{"formula": "SrCaSO", "sg": "I41md", "xc": "DFT-LDA", "remark": "doubtful: it includes the strain energy of another functional's geometry", "alloy formation enthalpy from the I41/amd parent compounds SrCaO2 and SrCaS2 [meV per atom]": 150.7}